When Rh at the Pd position in L12 FePd₃ (1 of 24 replaced) is calculated with BLYP, the average DOS within approximately ±0.4 eV of the Fermi level is 1.048 states/eV per atom, the spin polarization P close to the Fermi level is -52.48 % and the largest local spin magnetic moment μ_spin is 3.148 Bohr magnetons. When orthorhombic Ba₂ZnSi₃ (space group Fmmm) is calculated with HISS, the average DOS within approximately ±0.4 eV of the Fermi level is 0.338 states/eV per atom. When orthorhombic Ta₇MoSi₄ (space group Imma) (large pair separation) is calculated with HSE12s, the average DOS within approximately ±0.4 eV of the Fermi level is 0.481 states/eV per atom. We ran optB88-vdW on Au at the Ru position in rhombohedral Sc₄RuZnGa₂ (space group R3̄m) (1 of 4 replaced) and found that its average DOS within approximately ±0.4 eV of the Fermi level is 0.530 states/eV per atom. We ran DFT-HSE06 on a neutral N-on-As antisite (next to 3 Ga and 1 In) in InGa5N4As2 (space group Cm) (36-atom cell) and found that its average DOS within approximately ±0.4 eV of the Fermi level is 0.026 states/eV per atom. When orthorhombic TaW₃S₈ (space group Imm2) is calculated with optB88-vdW, the average DOS within approximately ±0.4 eV of the Fermi level is 0.241 states/eV per atom. When tetragonal TaMo₇ (space group P4/mmm) is calculated with DFT-r2SCAN, the average DOS within approximately ±0.4 eV of the Fermi level is 0.491 states/eV per atom. We ran DFT (LDA) on AuCuIn4 (space group P4/mmm) and found that its average DOS within approximately ±0.4 eV of the Fermi level is 0.319 states/eV per atom. We ran HSEsol on a neutral Ga vacancy in triclinic Mg₅Ga₄Al₄ (space group P1̄) (supercell of 26 atoms) and found that its average DOS within approximately ±0.4 eV of the Fermi level is 0.351 states/eV per atom. When Hf at the Nb position (4-fold site) in tetragonal Ba₂Nb₅O₉ (space group P4/mmm) (20% Hf doping) is calculated with DFT (LDA), the average DOS within approximately ±0.4 eV of the Fermi level is 0.279 states/eV per atom. We ran DFT-PBEsol on orthorhombic YSnSi (space group Fdd2) and found that its average DOS within approximately ±0.4 eV of the Fermi level is 0.409 states/eV per atom. We ran r²SCAN+rVV10 on orthorhombic Ti₂TaGe₆ (space group C222) and found that its average DOS within approximately ±0.4 eV of the Fermi level is 0.323 states/eV per atom.